First-principles data

According to TASK, near-interface V_O, amorphous HfO2 on 1L WS2 (site in the amorphous HfO2 film, 5.1 Å off interface 2, CN = 3 (Hf)) (remark: one site in one model; shallow levels aren't counted; the defect moves or rebonds away from this site; a lower structure may be missing) has a lowest-energy charge state throughout the monolayer WS2 gap of 2 e.